Calculated properties

Within binary-encounter-Bethe (BEB) theory on G0W0 levels//ωB97X-D3(BJ), gaseous GaBr3(NHMe2) (name: tribromo(dimethylamine)gallium) (remark: this method missed its lab check) is found to have a total electron ionization (EI) cross-section maximum of 23.9 Å².

Within binary-encounter-Bethe (BEB) theory on G0W0 levels//ωB97X-D3(BJ), gaseous La(OMe) (name: methoxolanthanum) (remark: not checked against measurements) is found to have a total electron ionization (EI) cross-section maximum of 13.2 Å² and an electron energy at the peak of the ionisation cross section of 53 eV.

Within binary-encounter-Bethe (BEB) theory on G0W0 levels//ωB97X-D3(BJ), gaseous PhSH (name: benzenethiol) (remark: this method missed its lab check) is found to have a total electron ionization (EI) cross-section maximum of 18.1 Å².

Within binary-encounter-Bethe (BEB) theory on G0W0 levels//ωB97X-D3(BJ), gaseous NiH (name: nickel monohydride) (remark: not checked against measurements) is found to have a total electron ionization (EI) cross-section maximum of 4.76 Å² and an electron energy at the peak of the ionisation cross section of 108 eV.

gaseous HfBr4 (name: hafnium tetrabromide) was studied in binary-encounter-Bethe (BEB) theory on G0W0 levels//ωB97X-D3(BJ) (remark: not checked against measurements), where its total electron ionization (EI) cross-section maximum equals 20.7 Å² and its electron energy at the peak of the ionisation cross section equals 62 eV.

gaseous GaMe2(dmp) (name: (3-dimethylaminopropyl)dimethylgallium) was studied in binary-encounter-Bethe (BEB) theory on G0W0 levels//ωB97X-D3(BJ) (remark: this method missed its lab check), where its total electron ionization (EI) cross-section maximum equals 26.9 Å².

gaseous HfF3(NH2) (name: amidotrifluorohafnium) was studied in binary-encounter-Bethe (BEB) theory on G0W0 levels//ωB97X-D3(BJ) (remark: not checked against measurements), where its total electron ionization (EI) cross-section maximum equals 9.92 Å² and its electron energy at the peak of the ionisation cross section equals 101 eV.

gaseous Cu(CNMe) (name: (methyl isocyanide)copper) was studied in binary-encounter-Bethe (BEB) theory on G0W0 levels//ωB97X-D3(BJ) (remark: not checked against measurements), where its total electron ionization (EI) cross-section maximum equals 11.7 Å² and its electron energy at the peak of the ionisation cross section equals 80 eV.

gaseous GaH2(PH3) (name: dihydrido(phosphine)gallium) was studied in binary-encounter-Bethe (BEB) theory on G0W0 levels//ωB97X-D3(BJ) (remark: this method missed its lab check), where its total electron ionization (EI) cross-section maximum equals 9.71 Å².

gaseous BH2(NMe2) (name: (dimethylamino)borane) was studied in binary-encounter-Bethe (BEB) theory on Hartree-Fock orbitals with an ωB97M-V threshold (remark: this method missed its lab check), where its total electron ionization (EI) cross-section maximum equals 10.0 Å².

gaseous CoCp(NH3) (name: ammine(cyclopentadienyl)cobalt) was studied in binary-encounter-Bethe (BEB) theory on Hartree-Fock orbitals with an ωB97M-V threshold (remark: not checked against measurements), where its total electron ionization (EI) cross-section maximum equals 18.4 Å².

Within binary-encounter-Bethe (BEB) theory on G0W0 levels//ωB97X-D3(BJ), gaseous Cl2O (name: dichlorine monoxide) (remark: this method missed its lab check) is found to have a total electron ionization (EI) cross-section maximum of 8.08 Å².

Within binary-encounter-Bethe (BEB) theory on Hartree-Fock orbitals with an ωB97M-V threshold, gaseous GaMe2(AsH3) (name: (arsine)dimethylgallium) (remark: this method missed its lab check) is found to have a total electron ionization (EI) cross-section maximum of 14.8 Å².

gaseous Ti(SiH3)(OMe)3 (name: trimethoxo(silyl)titanium) was studied in binary-encounter-Bethe (BEB) theory on G0W0 levels//ωB97X-D3(BJ) (remark: not checked against measurements), where its total electron ionization (EI) cross-section maximum equals 23.3 Å² and its electron energy at the peak of the ionisation cross section equals 76 eV.

gaseous In(OMe)3 (name: trimethoxoindium) was studied in binary-encounter-Bethe (BEB) theory on Hartree-Fock orbitals with an ωB97M-V threshold (remark: this method missed its lab check), where its total electron ionization (EI) cross-section maximum equals 17.4 Å².

Within binary-encounter-Bethe (BEB) theory on Hartree-Fock orbitals with an ωB97M-V threshold, gaseous Y(vinyl)3 (name: trivinylyttrium) (remark: not checked against measurements) is found to have a total electron ionization (EI) cross-section maximum of 19.2 Å² and an electron energy at the peak of the ionisation cross section of 70 eV.

gaseous ZnMe(CF3) (name: methyl(trifluoromethyl)zinc) was studied in binary-encounter-Bethe (BEB) theory on Hartree-Fock orbitals with an ωB97M-V threshold (remark: this method missed its lab check), where its total electron ionization (EI) cross-section maximum equals 9.62 Å².

Within binary-encounter-Bethe (BEB) theory on G0W0 levels//ωB97X-D3(BJ), gaseous AsO(OH) (name: hydroxooxoarsenic) (remark: this method missed its lab check) is found to have a total electron ionization (EI) cross-section maximum of 6.95 Å².

Within binary-encounter-Bethe (BEB) theory on Hartree-Fock orbitals with an ωB97M-V threshold, gaseous BaMe (name: methylbarium) (remark: this method missed its lab check; too low, as an outer core shell is left out) is found to have a total electron ionization (EI) cross-section maximum of 11.0 Å².

Within binary-encounter-Bethe (BEB) theory on G0W0 levels//ωB97X-D3(BJ), gaseous RuMeF (name: fluoro(methyl)ruthenium) (remark: not checked against measurements) is found to have a total electron ionization (EI) cross-section maximum of 10.3 Å² and an electron energy at the peak of the ionisation cross section of 82 eV.

gaseous ZnEt2(OMe2) (name: (dimethyl ether)diethylzinc) was studied in binary-encounter-Bethe (BEB) theory on G0W0 levels//ωB97X-D3(BJ) (remark: this method missed its lab check), where its total electron ionization (EI) cross-section maximum equals 23.7 Å².

Within binary-encounter-Bethe (BEB) theory on G0W0 levels//ωB97X-D3(BJ), gaseous Mn(SiH3)(CO)4 (name: tetracarbonyl(silyl)manganese) (remark: not checked against measurements) is found to have a total electron ionization (EI) cross-section maximum of 20.2 Å² and an electron energy at the peak of the ionisation cross section of 86 eV.

Within binary-encounter-Bethe (BEB) theory on Hartree-Fock orbitals with an ωB97M-V threshold, gaseous InMe(tBu) (name: (tert-butyl)(methyl)indium) (remark: this method missed its lab check) is found to have a total electron ionization (EI) cross-section maximum of 18.4 Å².